Calculated properties

a mean-field microkinetic model on rev-vdW-DF2 (worse than guessing on published processes) gives thermal NiAl ALD with the Ni(CO)4–Al(N(CH3)2)3–H2 pulse sequence on the Al-terminated NiAl(100) starting surface (doses: 10 Pa for 2 s then 100 Pa for 10 s then 100 Pa for 10 s, with 5 s purges) (remark: this model missed its lab check; growth from the precursor alone may be false; the model has no sink for the precursor's carbon, so any that stays limits growth; saturation is unsure, as dense layers rebuild the surface; by-products leave only because the model's crowding weakens their binding; unlimited, CVD-like growth from an endless supply of gas, off the film's composition, with solid C favoured; the amount may depend on the film's assumed reach) a net growth per cycle (GPC) of Al at 300 °C of 310 atoms/nm² and a net growth per cycle (GPC) of Ni at 300 °C of 200 atoms/nm².